DFT-PBEsol gives neutral V_Co in a sheet of AgCoCl3 (20 atoms/cell) (remark: not the ground state; doubtful) a workfunction of 6.04 eV.

DFT-r2SCAN gives the (101) face of L10 AuCu (t_film = 19.9 Å) a workfunction of 4.98 eV.

HSE12s predicts that the (001) face of Ag3Sn4 [C2/m, monoclinic] (t_film = 11.1 Å) has a workfunction of 4.15 eV.

N12 predicts that the (110) face of Sr3MgIn2 [P4/mmm, tetragonal] (t_film = 8.6 Å) has a workfunction of 2.81 eV.

DFT-PBEsol predicts that a (110) slab of PtAg3Zn4 (approximately 8 Å thick, with Au on the outermost Ag sites) has a workfunction of 4.79 eV.

DFT-HSE06 predicts that the (110) face of TiRu2Ni3Al4 [P4mm, tetragonal] (t_film = 8.4 Å) has a workfunction of 4.65 eV.

DFT-r2SCAN gives the (11-20) surface of CrTi2MoN4 [P3m1] (4.2 Å film) a workfunction of 3.62 eV.

TM gives the (10-10) face of V2WB6 [P6/mmm, hexagonal] (t_film = 4.5 Å) a workfunction of 5.44 eV.

rev-vdW-DF2 predicts that a (110) slab of Sc5NiAg4 (ca. 9 Å thick, in the ordered crystal's own setting) has a workfunction of 3.67 eV.

HSE12 predicts that the (010) face of CaNbBi2O8 [Cmmm, orthorhombic] (t_film = 7.1 Å) has a workfunction of 6.29 eV.

rMS-RPBEl predicts that the (010) face of TaRu6Ga5 [Cmmm, orthorhombic] (t_film = 12.8 Å) has a workfunction of 4.51 eV.

DFT (LDA) gives the (001) face of RhGe [Pnma, orthorhombic] (t_film = 12.9 Å) a workfunction of 4.82 eV.

r2SCAN+SOC gives the (100) face of γ-SrRh2As2 (t_film = 6.0 Å) a workfunction of 4.10 eV.

DFT (LDA) gives a 2D form of HfZrV2S8 [C2/m, monoclinic] (layer count 2) a workfunction of 6.08 eV.

DFT-PBEsol gives the (100) face of Ti4MoIr3 [I4/mmm, tetragonal] (t_film = 8.8 Å) a workfunction of 4.63 eV.

DFT-PBEsol gives the (010) surface of Fe6PdNi5 [Cmmm] (5.3 Å film) a workfunction of 4.78 eV.

DFT-PBEsol predicts that the (100) face of TiNi2Al5 [I4/mmm, tetragonal] (t_film = 3.9 Å) has a workfunction of 4.44 eV.

DFT-PBEsol gives the (100) face of YAsO [Imm2, orthorhombic] (t_film = 9.8 Å) (remark: doubtful: the cell's symmetry or starting geometry may have kept it from a lower structure) a workfunction of 3.86 eV.

r2SCAN+rVV10 predicts that the (110) face of Mg2Rh [I4/mmm, tetragonal] (t_film = 4.5 Å) has a workfunction of 4.03 eV.

DFT-HSE06 gives the (001) face of WPd12 [Im-3, cubic] (t_film = 11.0 Å) a workfunction of 4.94 eV.

DFT-PBEsol predicts that the (100) face of ScAuAg [P4/nmm, tetragonal] (t_film = 3.5 Å) has a workfunction of 4.17 eV.

HISS predicts that the (110) surface of Y2PdAg [P4/mmm] (5.0 Å film) has a workfunction of 3.01 eV.

DFT-PBEsol predicts that the (10-11) face of RuPt [R-3m, rhombohedral] (t_film = 7.0 Å) has a workfunction of 5.41 eV.

DFT (LDA) predicts that the (010) face of CoPS [Pmn21, orthorhombic] (t_film = 17.5 Å) has a workfunction of 5.36 eV.

r2SCAN+SOC predicts that the (001) face of TaW2Mo8 [C2/m, monoclinic] (t_film = 17.8 Å) has a workfunction of 4.02 eV.

DFT-HSE06 gives the (10-10) face of Sr3RhIn3Sn2 [P-62m, hexagonal] (t_film = 6.7 Å) a workfunction of 3.49 eV.

HISS gives a (110) slab of ZrTiPd2 (thickness ≈ 13 Å, indices referred to the ordered cell, Pt substituted for the outermost Pd) a workfunction of 3.91 eV.

DFT-HSE06 gives the (11-20) face of Au3Cu [R-3m, rhombohedral] (t_film = 7.1 Å) a workfunction of 4.77 eV.

DFT-r2SCAN predicts that the (101) face of Ir2Rh [P4/mmm, tetragonal] (t_film = 10.5 Å) has a workfunction of 4.84 eV.

r2SCAN+SOC gives the (100) surface of RhAl8 [I4/mmm] (12.6 Å film) a workfunction of 3.99 eV.

r2SCAN+rVV10 predicts that the (100) face of Co3Si [Cmcm, orthorhombic] (t_film = 9.3 Å) has a workfunction of 4.69 eV.

r2SCAN+D4+SOC predicts that the (110) face of Mg4Ag5Bi [P4/mmm, tetragonal] (t_film = 9.5 Å) has a workfunction of 3.96 eV.